DFT results

monoclinic AlAs3GaIn in Cc by HSE06 → average nearest-neighbor distance around As (CN = 4) 2.522 angstrom
orthorhombic AsBi2Mg4O12P in Amm2 by r2SCAN → average nearest-neighbor distance around As (CN = 4) 1.676 angstrom